First-principles data

According to PBEsol, trigonal Al3As2Ga3Sb4 (P3m1, no. 156) has a shear modulus (Hill average) of 30.04 GPa, a Young's modulus (Hill average) of 76.44 GPa, an elastic constant C11 of 97.67 GPa, an elastic constant C12 of 38.75 GPa, an elastic constant C13 of 27.28 GPa and an elastic constant C33 of 122.5 GPa. According to SevenNet-0 (machine-learned potential), monoclinic Cd3SSeTe (Cm, no. 8) has a formation energy of -0.57 eV per atom. According to PBEsol, orthorhombic Al2Ir2MgNiZr3 (Amm2, no. 38) has a formation energy of -0.71 eV per atom. According to PBEsol, tetragonal AlNi4Zn3 (I4/mmm, no. 139) (pressurized to 7.5 GPa) has a density of states within about 0.2 eV of the Fermi level of 0.339 states/eV per atom. At the PBEsol level, hexagonal AgCs3Te (P63/m, no. 176) (uniaxial strain ∥ [0001]: -1.5%, transverse dimensions constant) shows an energy relative to the unstrained cell of 1.097 meV/atom and a uniaxial stress, positive in tension of -0.488 GPa. According to r2SCAN, rhombohedral F6FrOs (R-3, no. 148) has a largest spin moment on one atom of 1.675 μB. At the HSE06 level, SrCu2SiS3Se (P1) shows a lowest optical phonon at the zone centre (negative if imaginary) of 47.80 cm⁻¹. At the HSE06 level, cubic AgMg2Pt (Fm-3m, no. 225) shows a density of states within about 0.2 eV of the Fermi level of 0.261 states/eV per atom and a mean Fermi velocity of 12.64 10⁵ m/s.